{"compound": "ordered Ba0.5Sr2.5Bi2", "space_group": "C2/m, monoclinic", "method": "r²SCAN+rVV10", "optical reflectivity R at 450 nm [%]": 37, "optical reflectivity R at 550 nm [%]": 37, "optical reflectivity R at 633 nm [%]": 35, "optical reflectivity R at 650 nm [%]": 35}
{"compound": "Rb2FeCl2F2", "space_group": "C2/m, monoclinic", "method": "r²SCAN+U", "mean atomic volume [Å3/atom]": 23}